formula & symmetry & case & functional & remark & result \\
\hline
gaseous Mo(NtBu)2H2⁻ & - & doublet, anion of: bis(tert-butylimido)dihydridomolybdenum & ωB97X-D3(BJ) & - & ZPE 7.211 eV \\
tetragonal germanium dioxide & - & germanium vacancy defect, charge 0, spin 1, about Cs symmetry, nucleus: O with 1 O at 1.23 Å and 2 Ge at 2.13 to 2.17 Å, 1.23 Å from the atom with the most spin & r2SCAN on HSE06 geometries & a lower, rearranged state exists; the state is in doubt; the ground state is unsure & quadrupolar coupling constant χ of oxygen-17 -12.3 MHz; Voronoi spin population of the atom 0.468 electrons \\
ionizing collision of an electron with a free GeCl$_{2}$Br$_{2}$ molecule producing GeCl$_{2}$Br + Br⁺ + 2e & - & - & CCSD(T)//ωB97X-D3(BJ) & not checked against measurements & 0 K thermochemical threshold energy 14.85 eV \\
amorphous CaMgSi$_{2}$O$_{6}$ network & - & reaction Si-O + H2O → Si-OH + H-O of one molecule with one Si-O bond, lowest identified by screening such bonds & r2SCAN on r2SCAN+rVV10 geometries & the same calculation in r2SCAN+rVV10 missed its lab check on reaction energies; a learned potential made the glass; the search is unsure in glasses with a metal & ΔE$_{rxn}$ (vs. free molecule + empty glass, negative = favourable) -0.84 eV \\
Cl-terminated monoclinic HfO$_{2}$($\bar{1}$11) (2.3 terminal and 6.9 bridging Cl nm⁻²) & - & reaction Cl* + BuSH → SBu* + HCl (BuSH = butanethiol), in-plane cell area 1.31 nm², pressure of the gas 10 Pa & transition-state theory on r2SCAN+rVV10 & this method missed its lab check on sticking probabilities; includes the strain of a crowded layer & log10 of the net rate per site in s⁻¹ at 150 °C, ignoring competing reactions -16.2; log10 of the net rate per site in s⁻¹ at 250 °C, ignoring competing reactions -13.5; log10 of the net rate per site in s⁻¹ at 350 °C, ignoring competing reactions -11.6; log10 of the net rate per site in s⁻¹ at 450 °C, ignoring competing reactions -10.2 \\
t-Hf$_{0.5}$Zr$_{0.5}$O$_{2}$:Cd (P42/nmc) with 6.25% Cd on the cation sublattice and 3.12% charge-compensating V_O on the O sublattice & - & σ = 0, single SQS configuration, Hf$_{15}$Zr$_{15}$Cd$_{2}$O$_{62}$ & r2SCAN+rVV10 & the tetragonal cell is distorted, and is tetragonal only on average & effective coordination number of cadmium 6.4; d$_{mean}$(Cd), bond length 2.336 angstrom; effective coordination number of hafnium 6.6; d$_{mean}$(Hf), bond length 2.125 angstrom; effective coordination number of zirconium 6.8; d$_{mean}$(Zr), bond length 2.158 angstrom \\
amorphous SiO$_{2}$ with a surface OH concentration of 4.1 per nm² & - & reaction O-H* + SiH2(NEt2)2 → O-SiH2(NEt2)* + HNEt2 (first ligand exchange), slab model with a 1.45 nm² lateral cell & HSE06-D3(BJ)//r2SCAN+rVV10 & r2SCAN+rVV10 missed its lab check on barriers; a higher saddle may lie on the way; one patch of a glass that a learned potential made; the by-product is still bonded & barrier for the back reaction of the adsorbed products 0.16 eV \\
bare Cu(111) versus amorphous HfO2 with 6.7 OH per nm² & - & initial uptake of MoO2Cl2 after the inhibitor acetylacetone (enol) (100 Pa; a full layer wherever it stays), precursor at 10 Pa & transition-state theory on r2SCAN+rVV10 (no better than guessing on published processes) & this method missed its lab check on sticking probabilities; first steps on ideal surfaces, not a film's selectivity; one patch of a glass that a learned potential made; the limits are for a further step that takes 1 s or no time; this approach missed its lab check on selectivity; uptake on Cu(111) is rough; uptake on HfO2 is rough & lower limit of log_10[R$_{uptake}$(Cu(111))/R$_{uptake}$(HfO$_{2}$)] at 400 °C 4.2; upper limit of the log10 uptake-rate ratio Cu(111)/HfO$_{2}$ at 400 °C 6.5 \\
alpha-alumina & R$\bar{3}$c, #167 & pair made of an oxygen vacancy defect and hydrogen in an interstitial position, charge 0, spin 1/2, about C1 symmetry, nucleus: O with 4 Al at 1.80 to 2.02 Å, 2.02 Å from the atom with the most spin & HSE06 hybrid DFT & this charge is never the stable one & ¹⁷O Fermi contact term -130 MHz; anisotropic ¹⁷O hyperfine coupling constant b (A∥ = a + 2b) -10.8 MHz; quadrupolar coupling constant χ of oxygen-17 2.10 MHz; EFG asymmetry (V$_{xx}$ − V$_{yy}$)/V$_{zz}$ 0.22; Voronoi spin population of the atom 0.082 electrons; PAW-sphere s spin population of the atom 0.014 electrons \\
the reaction Ti(N(CH3)2)3* → Ti(N(CH3)2)2* + N(CH3)2* on Al-terminated γ-TiAl(110) & - & - & harmonic transition-state theory on r2SCAN+rVV10//rev-vdW-DF2 & the same calculation in rev-vdW-DF2 missed its lab check on barriers; the energy of spin polarization is rev-vdW-DF2's; the program warned about an electronic state; the slab's lower magnetic state isn't used & log10 of the rate constant of the forward reaction in s⁻¹ at 200 °C 1.1; log10 of the rate constant of the forward reaction in s⁻¹ at 300 °C 3.1; log10 of the rate constant of the forward reaction in s⁻¹ at 400 °C 4.6; base-10 logarithm of the per-site reverse rate constant in s⁻¹ at 300 °C and unit coverages 3.1 \\
the gas-phase dissociative ionization e⁻ + IrCp(NMe3) → Ir(NMe3) + Cp⁺ + 2 e⁻ & - & - & r2SCAN-D4//ωB97X-D3(BJ) & not checked against measurements & 0 K thermochemical threshold energy 11.68 eV \\
bare Ru(0001) & - & reaction Hf(MeCp)2Me(OMe) → C14H19HfO* + H* (by C-H scission; Hf(MeCp)2Me(OMe) = methoxo(methyl)bis(methylcyclopentadienyl)hafnium) at a full inhibitor layer of pyridine (bound by pyridine → pyridine*; 2.5 per nm²), less one molecule per cell,, 1.57 nm² cell & rev-vdW-DF2//r2SCAN+rVV10 & not checked against measurements & ΔE$_{rxn}$ (separated reactants → adsorbed products) -1.71 eV \\
wet-chemical oxidation by aqueous HO$_{2}$⁻ of the Ge-H bond in GeH$_{2}$(GeH$_{3}$)-H (cluster model for germanium) & - & 3 extra explicit waters, c(etchant) = 1 mol/L, oxidation in one step & PBE0-D3(BJ)/SMD//B3LYP-D4 & this method missed its lab check; the change with temperature is unreliable; B3LYP-D4 and ωB97M-V disagree, so the saddle may be misplaced; ωB97M-V's barriers for Ge and SiGe are far above those from measured etch rates & log10 of the Eyring rate constant per bond (s⁻¹) at 80 °C and 1 M etchant -5.2 \\
the aqueous reaction CH3C(O)OOH + Ge(OH)2(GeH3)2 → CH3COOH + Ge(OH)2(GeH3)(OGeH3) & - & undissociated molecules at 1 mol/L in pure water, no explicit solvent & ωB97M-V/SMD//B3LYP-D4 & checked against only a few measurements & Gibbs free energy of reaction at 25 °C -381.5 kJ/mol; electronic energy of reaction -385.6 kJ/mol \\
unimolecular decomposition of TiCl$_{3}$I(g) to TiCl$_{3}$(g) and I(g) & - & - & B2GP-PLYP-D3(BJ)//ωB97X-D3(BJ) & not checked against measurements & bond dissociation energy (BDE) at 0 K 2.71 eV \\
wet-chemical oxidation by aqueous HO$_{2}$⁻ of the Ge-H bond in GeH(GeH$_{3}$)F-H (cluster model for germanium) & - & 3 more waters included explicitly, 1 mol dm⁻³ etchant, oxidation proceeds stepwise & ωB97M-V/SMD//B3LYP-D4 & this method missed its lab check; the change with temperature is unreliable; probably too high, as this functional overestimates saddles with a long O-O bond; ωB97M-V's barriers for Ge and SiGe are far above those from measured etch rates & ΔG‡(80 °C, largest rise from reactants or any earlier minimum) 122.2 kJ/mol; log10 of the Eyring rate constant per bond (s⁻¹) at 80 °C and 1 M etchant -5.2 \\
Al substituting for Hf at the 180° domain wall on (010) in ferroelectric orthorhombic (Pca2_1) HfO$_{2}$ & - & locally Pbca boundary, tetragonal motif reversed, polar layers not offset, defect with charge -1 at (0, 0, 0) in the paraelectric parent cell, 53 Å² of boundary per defect, boundary motion via O ions crossing the metal-atom plane & PBEsol on r2SCAN+rVV10 geometries & not checked against measurements; uncorrected for its images' field, which can attract the wall & E$_{b}$ (wall step through the defect, easier direction) 0.668 eV; barrier to the wall stepping through the defect in the less favourable direction 0.861 eV; highest overall energy barrier for domain-wall motion past the defect in the easier direction 1.014 eV; overall energy barrier for the domain wall to pass the defect, harder direction 1.018 eV \\
individual Zr atom on an uncovered TiN(100) substrate & - & - & r2SCAN+rVV10 & the program warned about an electronic state & adatom–N bond length (shortest) at the lowest-barrier diffusion transition state 2.04 angstrom; transition-state height above the clean surface's topmost atom, for the lowest-barrier hop 1.89 angstrom; Bader charge at the saddle point of the lowest-barrier hop 0.58 e; absolute Hirshfeld spin moment of the adatom at the saddle point of the easiest hop 0.36 μ_B \\
the aqueous cleavage of the Y-O bond of Y(OH)2(H2O)-OSi(OH)3 (a cluster model of a silicate of Y) by H2O2 (keeping its O-O bond) & - & 3 further explicit waters, etchant at 1 mol/L, an alternative to the lowest path found, a path on which the metal first binds the new group & ωB97M-V/C-PCM//B3LYP-D4 & this method missed its lab check; the metal has fewer neighbors than in many solids, so may react far more easily than its film; the metal may hold too few waters; ωB97M-V's barriers on metals are below measured ones; forms with a further bridge, which can be much lower, were left out & ΔG‡(25 °C, largest rise from reactants or any earlier minimum) 61.5 kJ/mol \\
P–Ni pair (neutral atoms, isolated) & - & ΔE = E$_{pair}$ − ΣE_atom, lowest electronic state identified & scalar-relativistic PBE0 & not checked against measurements & interatomic potential energy U(r) at r = 0.2 Å 8006.3 eV; interatomic potential energy U(r) at r = 0.25 Å 5042.9 eV; interatomic potential energy U(r) at r = 0.3 Å 3292.5 eV; interatomic potential energy U(r) at r = 0.35 Å 2228.2 eV; interatomic potential energy U(r) at r = 0.4 Å 1547.0 eV; interatomic potential energy U(r) at r = 0.45 Å 1103.8 eV \\
reaction W(C$_{6}$H$_{6}$)(g) + e⁻ → W⁻(g) + C$_{6}$H$_{6}$(g) & - & - & B2GP-PLYP-D3(BJ)//ωB97X-D3(BJ) & not checked against measurements; a ground state's spin is unsure & 0 K thermochemical threshold energy 1.48 eV \\
the second transition state in the aqueous cleavage of the Si-Si bond of SiH(OH)2-SiH3 (a cluster model of silicon) by HF2⁻ & - & 3 further explicit waters, etchant at 1 mol/L, associative path; at this point: Si-Si breaks & ωB97M-V/SMD//B3LYP-D4 & - & WBI(Si–Si_leaving) 0.24; IAO charge on the central Si atom 1.64 e; IAO atomic charge on the departing Si atom -0.27 e \\
H/Si(111) (1 ML, one H on each top Si) & - & O atom (in Cl2HMoO2; bonded to Mo, and to 2 Si of the surface) of reacted MoO2Cl2 (split into Cl2MoO (on H and Si) and O (on Si)), 0.87 nm⁻² coverage & r2SCAN on r2SCAN+rVV10 geometries & other products may be lower & ground-state Bader charge of O -1.61 e; Bader charge of O with the core hole (hole charge included) -1.00 e; extra electrons in the adsorbate's Bader volumes with the core hole relative to the ground state (overestimate of charge transfer) 0.24 \\
amorphous multicomponent oxide with In, Ga and Zn cations in a mole ratio of 4:1:1 & - & O atom (neighbours In at 2.06 Å (which has 5 O), In at 2.07 Å (6 O), In at 2.12 Å (5 O), Zn at 2.48 Å (5 O)), quenched sample no. 4, free of defects, convolved with a 1 eV broadening function, energies calibrated on the observed peak of ZnO & r2SCAN with half a core hole & such values missed their lab check; a learned potential made the glass & O K-edge absorption onset at a cross section of 0.25 Mb 531.26 eV; E$_{centroid}$ (O K-edge XAS, 528–548 eV) 538.34 eV; O K-edge XANES peak energy (peak 1 of 3) 533.5 eV; O K-edge absorption peak energy (2nd of 3 peaks) 537.8 eV; O K-edge XAS peak energy E$_{peak}$ (3rd of 3) 540.0 eV \\